First-principles data

| crystal | case | method | remark | shortest sulfur-molybdenum distance [Å] | Bader charge on the sulfur solute [e] | expansion normal to the boundary relative to the clean boundary [Å] |
|---|---|---|---|---|---|---|
| S at the Σ3 STGB (boundary plane (111), tilt axis [1-10]) in bcc Mo | at interstitial sites, 5.82 atoms nm⁻² of solute | r2SCAN | the solute changed the boundary's structure | 2.37 | -1.22 | 0.69 |